Simulation summary

Formula; System; Theory; Remark; Mixing energy relative to 0.937 rock-salt CaO + 0.063 rock-salt MgO [meV per formula unit]
rock-salt CaO with 1 Mg for Ca in 16 formula units; stress-free; r2SCAN+rVV10; not checked against measurements; 48.9